Computed values

- α-TeO2 (P41212): DFT (r2SCAN) density ρ 5.86 g/cm^3, cohesive energy (E_coh) 3.71 eV/atom [expt.: density = 5.9 g/cm³ (paratellurite, single crystal, 293 K), cohesive energy = 241.8 kcal/mol]
- ScBi2YO8 (P2/c, No. 13): hybrid DFT (HSE06) calculated band gap 2.35 eV
- ZnMg3Ca2As2P2 (Pm, No. 6), carriers: holes: hybrid DFT (HSE06) smallest principal hole effective mass (HSE06) 0.47 m0, maximum effective mass of holes over all directions with the HSE06 hybrid functional 0.83 m0, assured HSE06 hole DOS effective mass 0.58 m0, valence band complexity factor Nv*K* from HSE06 1.0, assured hole Fermi surface complexity factor (HSE06) 1.0, minimum vertical separation between the two highest valence bands near the VBM (HSE06) 0.04 eV
- Pb26CsSe26Br (R3m, No. 160): HSEsol net magnetization 0.00 μB/atom
- Pb15Zr16O45(TeO3) (C2), (10-1) surface: DFT (r2SCAN) E_surf 1.06 J/m2
- (0001) Ta2Sr4O9 surface (P-3c1, No. 165): DFT (r2SCAN) E_surf 0.61 J/m2
- La7O15 (Cm, No. 8): DFT (r2SCAN) formation enthalpy -2.95 eV/atom
- Ta3BiO9 (P21/m, No. 11): r2SCANh volume per atom 12.8 Å³ per atom
- Pt56Ni7Ca (Fm-3m, No. 225): DFT (r2SCAN) net magnetization 0.31 μB/atom
- Sn2CdHgLi4S8 (P1, No. 1): G₀W₀@r2SCAN calculated electronic energy gap Eg in the G0W0 approximation 3.30 eV
- Mg11YCa2Sr3LiN12 (Cm, No. 8): r2SCAN+U ΔSCF, scaled to measurement estimated lowest 4f→5d absorption energy of Ce³⁺ 1.82 eV
- Tm3Pd2In3 (P-62m): DFT (r2SCAN) density ρ 9.89 g/cm^3, energy relative to the most stable decomposition products 12 meV/atom, DOS at EF 0.50 per eV per atom
- Ti9O2N8 (R-3m, No. 166): DFT (r2SCAN) net magnetization 0.00 μB/atom
- (010) AlMn2O6 surface (Cmmm, No. 65): DFT (r2SCAN) ΔE_F* (r2SCAN) 1.76 eV
- MnIr4Ga3 (Fd-3m): DFT (r2SCAN) volume per atom 13.9 Å³ per atom
- CuMgTh (P-62m, No. 189): the RPA on formation and cohesion (on r2SCAN's orbitals) RPA-calculated E_form -0.12 eV/atom